First-principles data

formula & space group & case & functional & calculated lowest direct band-gap energy E_dir [eV] \\
\hline
YGaN2 & R3m, rhombohedral & cell parameters taken from ScGaN2 & HSE06 & 3.033 \\